Computed values

We ran r²SCAN on an O atom (bonded to 2 In and 1 Zn; 3.76 Å from the defect) at an O vacancy (charge +2; the missing O was bonded to 1 In, 1 Ga and 1 Zn; nearest metals Zn at 2.3 Å, In at 2.6 Å, Ga at 2.7 Å, Zn at 3.2 Å and In at 3.4 Å) in a-InGaZnO₄ (remark: not checked against measurements; a learned potential made the glass; without the cell's charged background, about 0.2 eV higher per unit of positive charge; with the core hole its sign may differ) and found that its initial-state O 1s binding-energy shift (relative to its element's mean in the defect-free film) is -0.34 eV and its initial-state O 1s binding-energy shift (relative to the same atom without the defect) is 0.18 eV.